Computed values

When Pr2O3 (space group P-3m1) (-1.2% biaxial strain in the (11-20) plane) is calculated with MACE-MPA-0 (machine-learned potential), the strain energy E_s is 2.277 meV/atom and the mean in-plane stress σ_∥ (positive = tensile) is -1.912 GPa.

When Mo2In2C (space group P63/mmc) (-1% biaxial strain in the (0001) plane) is calculated with MACE-MPA-0 (machine-learned potential), the strain energy E_s is 2.443 meV/atom and the mean in-plane stress σ_∥ (positive = tensile) is -2.399 GPa.

We ran MACE-MPA-0+D3(BJ) (machine-learned potential) on La2GeBr2 (space group P-3m1) (+3.38% shear strain between [1-100] and [11-20]) and found that its strain energy E_s is 1.894 meV/atom and its shear stress τ is 0.557 GPa.

When P (space group R-3m) (+2.4% uniaxial strain along [0001]) is calculated with DFT (LDA), the strain energy E_s is 0.876 meV/atom and the uniaxial normal stress (compression negative) is 0.496 GPa.

We ran rVV10 on W2VSe4Te2 (space group P3m1) (-3% biaxial strain in the (0001) plane, other dimensions held) (remark: doubtful) and found that its strain energy E_s is 21.46 meV/atom.

We ran DFT (PBEsol) on Ga2B3N5 (space group Cm) (+1.5% biaxial strain in the (010) plane) and found that its strain energy E_s is 7.298 meV/atom and its mean in-plane stress σ_∥ (positive = tensile) is 10.03 GPa.

We ran DFT (r2SCAN) on TlSnSbBr6 (space group P312) (-2.4% biaxial strain in the (0001) plane) and found that its strain energy E_s is 3.187 meV/atom and its mean in-plane stress σ_∥ (positive = tensile) is -0.523 GPa.

When C8H8N18O8 (space group P-1) (+1% biaxial strain in the (001) plane) is calculated with SevenNet-0+D3(BJ) (machine-learned potential) (remark: doubtful: it relaxed to a cell whose proportions differ from the given one's by over 8%), the strain energy E_s is 0.182 meV/atom and the mean in-plane stress σ_∥ (positive = tensile) is 0.224 GPa.

We ran rev-vdW-DF2 on Zr2TiSn2Se10 (space group P3m1) (-2.4% uniaxial strain along [1-100], other dimensions held) and found that its strain energy E_s is 5.025 meV/atom and its uniaxial normal stress (compression negative) is -2.606 GPa.

When Sc2TaCo (space group Imm2) (-1% biaxial strain in the (010) plane) is calculated with PET-OMAD-S (machine-learned potential), the strain energy E_s is 2.499 meV/atom and the mean in-plane stress σ_∥ (positive = tensile) is -2.300 GPa.

We ran MACE-MPA-0 (machine-learned potential) on Ta2WCo9 (space group R3m) (+1.5% biaxial strain in the (10-10) plane) and found that its strain energy E_s is 7.065 meV/atom and its mean in-plane stress σ_∥ (positive = tensile) is 6.120 GPa.

We ran DFT (PBEsol) on NbAs2 (space group C2/m) (-3% biaxial strain in the (100) plane, other dimensions held) and found that its strain energy E_s is 34.21 meV/atom and its mean in-plane stress σ_∥ (positive = tensile) is -10.81 GPa.

We ran PET-MAD-S 1.6 (machine-learned potential) on Ti5Rh (space group C2/m) (+2.25% shear strain between [001] and [010]) and found that its strain energy E_s is 1.667 meV/atom and its shear stress τ is 1.507 GPa.

When Cs4ZnCdSb2H2 (space group Pm) (-1% uniaxial strain along [001]) is calculated with DFT (PBEsol), the strain energy E_s is 0.161 meV/atom and the uniaxial normal stress (compression negative) is -0.118 GPa.

We ran PET-OMat-S+D3(BJ) (machine-learned potential) on Ga2O3 (space group Pnma) (+0.75% uniaxial strain along [100]) and found that its strain energy E_s is 0.511 meV/atom and its uniaxial normal stress (compression negative) is 1.865 GPa.

We ran PET-OMAD-S+D3(BJ) (machine-learned potential) on ScZnGaO4 (space group R3m) (+1.2% biaxial strain in the (0001) plane) and found that its strain energy E_s is 2.926 meV/atom and its mean in-plane stress σ_∥ (positive = tensile) is 3.434 GPa.

We ran DFT (r2SCAN) on Ba4Zn2PNAs2 (space group Pm) (-1% biaxial strain in the (001) plane) and found that its strain energy E_s is 1.394 meV/atom and its mean in-plane stress σ_∥ (positive = tensile) is -0.732 GPa.

When AlBSb2 (space group R3m) (+0.75% biaxial strain in the (10-10) plane) is calculated with MACE-MPA-0 (machine-learned potential), the strain energy E_s is 0.894 meV/atom and the mean in-plane stress σ_∥ (positive = tensile) is 0.800 GPa.

We ran DFT (r2SCAN) on Ca3WO6 (space group P21/c) (+1.5% biaxial strain in the (100) plane, other dimensions held) and found that its strain energy E_s is 4.979 meV/atom and its mean in-plane stress σ_∥ (positive = tensile) is 4.387 GPa.

We ran PET-OMAD-S+D3(BJ) (machine-learned potential) on WMo2S2Se4 (space group Cm) (-3.6% biaxial strain in the (001) plane) and found that its strain energy E_s is 25.77 meV/atom and its mean in-plane stress σ_∥ (positive = tensile) is -7.160 GPa.

When CsMnBr3 (space group P63/mmc) (+2% biaxial strain in the (0001) plane) is calculated with PET-OMat-S (machine-learned potential) (remark: not the ground state), the strain energy E_s is 2.011 meV/atom and the mean in-plane stress σ_∥ (positive = tensile) is 0.436 GPa.

We ran PET-OMat-S (machine-learned potential) on Ta7Mo (space group R-3m) (+3.6% uniaxial strain along [1-100], other dimensions held) and found that its strain energy E_s is 16.30 meV/atom and its uniaxial normal stress (compression negative) is 7.894 GPa.

We ran r2SCAN+rVV10 on Pb2ZnO2Cl2 (space group C2/m) (-1.5% biaxial strain in the (001) plane) and found that its strain energy E_s is 3.478 meV/atom and its mean in-plane stress σ_∥ (positive = tensile) is -1.808 GPa.

When Pd2Pt7AuAg (space group Cm) (+1% biaxial strain in the (010) plane, other dimensions held) is calculated with EAM (force field), the strain energy E_s is 4.846 meV/atom and the mean in-plane stress σ_∥ (positive = tensile) is 4.956 GPa.